{"formula": "W2Sn2Te3S5", "sg": "P1", "xc": "optB88-vdW", "remark": "doubtful: the cell and its end members may not have kept one structure", "alloy formation enthalpy from the Cm parent compounds WSnTe4 and WSnS4 [meV per atom]": -3.838}